compound	symmetry	system	method	remark	result
InGaZnO4 (amorphous, low density, 5.24 g/cm³)	-	O atom (bonded to 1 In, 1 Ga and 1 Zn; 2.59 Å from the defect) at an O vacancy holding one H (charge +1; as H on metal; the missing O was bonded to 1 Ga and 2 Zn; nearest metals Ga at 1.9 Å, Zn at 2.1 Å, Zn at 2.2 Å, Zn at 3.0 Å and Ga at 3.0 Å)	HSE06 on r2SCAN geometries	such values missed their lab check; a learned potential made the glass; includes a lasting rearrangement of the glass	oxygen-17 quadrupolar coupling C_Q 4.87 MHz
O_i near the a-Al2O3/bixbyite In2O3(001) interface	-	1.9 Å into the amorphous Al2O3 from interface 2, bonded to 2 Al + 1 In at charge +2, bonded to 4 Al at charge -2	r2SCAN meta-GGA	one site in one model; a metastable level in HSE06; the glass itself may hold the carrier; the defect moves or rebonds away from this site; its depth differs with its charge; the same calculation in HSE06 missed its lab check	thermodynamic charge transition level ε(0/-1) above the valence-band maximum of bixbyite In2O3 1.55 eV
adsorbate-free Rh(111)	-	surface Rh atom (bonded to 9 Rh, and to Cl of the adsorbate; level with the adsorbate-free surface's top heavy atom; one of 3 alike) beside reacted HCl (split into Cl (on Rh) and H (on Rh)), coverage 1.01 per nm²	r2SCAN+rVV10	other products may be lower	length of the shortest rhodium–rhodium bond 2.62 angstrom; maximum Rh–Rh bond length 2.77 angstrom; r(Rh_surf–Cl_ads) 2.41 angstrom
CuAu-I ordered InGaAs2	-	Sn_In center, In and Ga in alternate (001) planes (the real alloy is mostly random), charge +1, atom: In with 4 As at 2.62 to 2.65 Å, 4.2 Å from the defect	HSE06 ΔSCF on r2SCAN geometries	such values missed their lab check, which had only other elements; one k-point can split like atoms by about 0.3 eV	In 3d binding energy shift with respect to the pristine bulk 0.24 eV
H–As pair (neutral atoms, isolated)	-	lowest electronic state found, spin-unrestricted	scalar-relativistic r2SCAN	-	total spin squared ⟨S²⟩ at an interatomic distance of 1.2 Å 2.01; total spin squared ⟨S²⟩ at an interatomic distance of 1.3 Å 2.01
tetragonal P42/nmc ZrO2 with Ge substituting 3.12% of the cations	-	stress-free, one quasi-random Zr31GeO64 cell	HSE06 on r2SCAN+rVV10 geometries	the same calculation in r2SCAN+rVV10 missed its lab check	relative energy (polar Pca2_1 phase = 0) 3.6 meV per formula unit
gas-phase DEA channel ZnCl2(NH3) + e⁻ → ZnCl(NH3)⁻ (as loosely bound fragments) + Cl	-	-	PBE0-D3(BJ)//ωB97X-D3(BJ)	not checked against measurements	thermochemical threshold E_th(0 K) 2.85 eV
coincidence interface of Ru(0001) with Ta-terminated WC-type TaN(0001)	-	matched at 16:13 surface cells, rotated by 13.9°, TaN strained by 2.2% and 2.2%	r2SCAN+rVV10	the same calculation in r2SCAN missed its lab check; an idealized interface	W_ad 6.32 J m-2
TiAl3	I4/mmm	O_i center, another low site, O next to 3 Al and 1 Ti, 1.61 Å from the nearest ideal Al site	RPBE on rescaled r2SCAN geometries	not checked against measurements	ZPE-uncorrected site energy measured from the r2SCAN-preferred oxygen site (coordination of 3 Al and 2 Ti) 0.06 eV
gaseous B(OEt)2	-	name: diethoxoboron	B2GP-PLYP-D3(BJ)//ωB97X-D3(BJ)	not checked against measurements	vertical ionisation energy (VIE) 7.73 eV; adiabatic ionisation potential (AIP) 5.63 eV; VEA -0.12 eV; EA_ad 0.37 eV; vertical detachment energy of the anion 0.75 eV
solid Ir(C8H8)(C5H5) (C8H8 has SMILES C1=CC=CC=CC=C1)	-	molecular crystal, space group P21/c, 4 formula units per primitive cell, hypothetical packing copied from the Co analogue	rev-vdW-DF2	-	volumetric mass density 2.393 g/cc; cell edge length parallel to the unique axis 7.647 angstrom
otherwise clean GaN(11-20)	-	reaction H2O(g) + CH3* → OH* + CH4(g) (exchange with a surface group; the molecule's H atom bonds to the surface group's C atom, and the rest of the molecule stays on the surface) at a surface Ga atom, a neighbouring N bears H, 1.14 nm² cell	r2SCAN+rVV10	the saddle covers only part of the step	ZPE(TS) − ZPE(adsorbed reactants) -0.13 eV; ZPE correction to the TS energy (relative to separated reactants) -0.02 eV